DFT results

According to BEEF-vdW on rev-vdW-DF2 geometries, an ordered monolayer of the phosphonic acid C11H25O3P (R-PO(OH)2 → RPO3H* + H*, R = undecyl, H* on a surface anion) on clean anatase TiO₂(101) surface (3.45 molecules per nm², 2 per cell) (remark: this kind of calculation missed its lab check; such changes were mostly too negative) has a change in work function on coating (the step in the vacuum level, with no band bending) of -1.28 eV.

According to BEEF-vdW on rev-vdW-DF2 geometries, an ordered monolayer of the amine C12H27N (R-NH2 → RNH2*, R = dodecyl) on (001) face of bare monoclinic HfO₂ (3.79 molecules per nm², 1 per cell) (remark: this kind of calculation missed its lab check; such changes were mostly too negative) has a change in work function on coating (the step in the vacuum level, with no band bending) of -2.47 eV.

According to rev-vdW-DF2, an ordered monolayer of the carboxylic acid C19H38O2 (R-COOH → RCOO* + ½ H2, R = octadecyl) on clean Au(111) (5.49 molecules per nm², 2 per cell) (remark: this kind of calculation missed its lab check; such changes were mostly too negative; without the herringbone reconstruction) has a change in work function on coating of -1.03 eV.

At the BEEF-vdW on rev-vdW-DF2 geometries level, an ordered monolayer of the thiol C11H24S (R-SH → RS* + H*, R = undecyl, H* on a surface anion) on bare α-Al2O3(0001) (3.41 molecules per nm², 2 per cell) (remark: this kind of calculation missed its lab check; such changes were mostly too negative) shows a change in work function on coating (the step in the vacuum level, with no band bending) of 1.02 eV.

At the r2SCAN+rVV10 on rev-vdW-DF2 geometries level, an ordered monolayer of the aminosilane C11H19NSi (O-H* + R-SiMe2(NMe2) → O-SiMe2R* + HNMe2, R = benzyl) on α-cristobalite SiO₂(101) (4.9 single silanols/nm²) (2.45 molecules per nm², 2 per cell) (remark: this kind of calculation missed its lab check; such changes were mostly too negative) shows a change in work function on coating (the step in the vacuum level, with no band bending) of -0.63 eV.

At the r2SCAN+rVV10 on rev-vdW-DF2 geometries level, an ordered monolayer of the alkene C12H7F17 (Si-H* + R-CH=CH2 → Si-CH2CH2R*, R = 1H,1H,2H,2H-perfluorodecyl) on Si(111), with one H on each top Si atom (2.23 molecules per nm², 2 per cell) (remark: this kind of calculation missed its lab check; such changes were mostly too negative) shows a change in work function on coating (the step in the vacuum level, with no band bending) of -0.10 eV.

According to r2SCAN+rVV10 on rev-vdW-DF2 geometries, an ordered monolayer of the carboxylic acid C13H10O2 (R-COOH → RCOO* + ½ H2, R = biphenyl-4-yl) on bare TiN(100) (3.74 molecules per nm², 1 per cell) (remark: this kind of calculation missed its lab check; such changes were mostly too negative) has a change in work function on coating of -0.04 eV.

According to rev-vdW-DF2, an ordered monolayer of the thiol C8H18S (R-SH → RS* + H*, R = octyl, H* on a surface anion) on adsorbate-free Cu₂O(111) (3.23 molecules per nm², 1 per cell) (remark: this kind of calculation missed its lab check; such changes were mostly too negative; a non-stoichiometric surface may be more stable; includes a rearrangement of the surface) has a change in work function on coating (the step in the vacuum level, with no band bending) of -1.29 eV.

According to rev-vdW-DF2, an ordered monolayer of the thiol C12H23F3S (R-SH → RS* + ½ H2, R = 12,12,12-trifluorododecyl) on clean Cu(100) (4.51 molecules per nm², 2 per cell) (remark: this kind of calculation missed its lab check; without the metal adatoms that real thiolates bind; such changes were mostly too negative) has a change in work function on coating of 0.24 eV.

According to rev-vdW-DF2, an ordered monolayer of the alkyne C20H38 (R-C≡CH → RCC* + ½ H2, R = octadecyl) on clean Ru(0001) (4.54 molecules per nm², 2 per cell) (remark: this kind of calculation missed its lab check; such changes were mostly too negative) has a change in work function on coating of -1.37 eV.

According to BEEF-vdW on rev-vdW-DF2 geometries, an ordered monolayer of the sulfonic acid C4H10O3S (R-SO3H → RSO3* + ½ H2, R = butyl) on bare Co(0001) (4.76 molecules per nm², 1 per cell) (remark: this kind of calculation missed its lab check; such changes were mostly too negative) has a change in work function on coating of -0.59 eV.

According to r2SCAN+rVV10 on rev-vdW-DF2 geometries, an ordered monolayer of the carboxylic acid C12H24O3 (R-COOH → RCOO* + ½ H2, R = 11-hydroxyundecyl) on bare Mo(110) (4.77 molecules per nm², 1 per cell) (remark: this kind of calculation missed its lab check; such changes were mostly too negative; a carboxylate has bent over, and binds through its carbon too) has a change in work function on coating of -0.77 eV.